According to DFT (PBEsol), Sc3Ir2Cu [Cmmm] has a Debye characteristic temperature from elastic data of 328.1 K. According to r2SCAN+SOC, Sn substituting for Bi in AuBiOS [Cmme] (1 in 8) has an average DOS within approximately ±0.4 eV of the Fermi level of 0.139 states/eV per atom. At the DFT (r2SCAN) level, V7Fe6 [R-3m] (remark: doubtful) shows a formation energy from the elements of 0.00 eV/atom. According to hybrid DFT (HSE06), the (11-20) surface of Co4PdNi [P3m1] (3.8 Å film) (remark: doubtful: the run may have ended in a false, metastable or unconverged electronic or spin state) has a vacuum work function of 4.55 eV. At the hybrid DFT (HSE06) level, La4ZrSc3Bi2Sb2 [C2] shows a formation energy from the elements of -0.91 eV/atom. According to LDA (VWN), the (110) surface of Mg3AuZn2 [P4/mmm] (9.3 Å film) (remark: doubtful) has an average DOS within approximately ±0.2 eV of the Fermi level of 0.364 states/eV per atom. According to hybrid DFT (HSE06), the Cl_Se defect in Cu2HgSnS3Se [Cm] (1 in every 4 substituted) has a theoretical widest DOS gap near the Fermi level EF of 0.352 eV and a theoretical HOMO-LUMO gap of 0.000 eV. According to PET-MAD-S 1.6 (machine-learned potential), the V_Ga^{0} defect (site 2 of 3) in Ga5AlP4Sb2 [Pmm2] (supercell size: 48 atoms, reference: pure elements) has an E_f of 2.61 eV. At the DFT (PBEsol) level, Pt8Ga [I4/mmm] shows a formation energy from the elements of -0.19 eV/atom. At the hybrid DFT (HSE06) level, RhAgTe4 [P2/m] shows an average DOS within approximately ±0.4 eV of the Fermi level of 0.261 states/eV per atom. According to rev-vdW-DF2, the F_B defect in Mg2Ir5B2As [P4/mbm] (1 in every 12 substituted) (remark: doubtful: it includes the strain energy of another functional's geometry) has an energy of substitution of 1.44 eV. According to hybrid DFT (HSE06), the Sn_Si^{0} defect in ordered Sn0.5GeSi1.5N4 [R-3m] (28-site supercell) has a theoretical widest DOS gap near the Fermi level EF of 3.222 eV and a theoretical HOMO-LUMO gap of 3.222 eV. According to hybrid DFT (HSE06), the Ba_K defect in KRhSe2 [R-3m] (with 14.3% barium) has a theoretical widest DOS gap near the Fermi level EF of 1.715 eV and a theoretical HOMO-LUMO gap of 0.000 eV. At the vdW-DF-cx level, In5CP4 [I4/m] (remark: doubtful: it includes the strain energy of another functional's geometry) shows a formation energy from the elements of 0.32 eV/atom. According to optB86b-vdW, the Ag3Te(0001) surface [P63/mmc] (9.5 Å thick film) has a vacuum work function of 4.50 eV. According to hybrid DFT (HSE06), the F_C defect in cubic ZrC (1 in every 16 substituted) has an average DOS within approximately ±0.4 eV of the Fermi level of 0.167 states/eV per atom.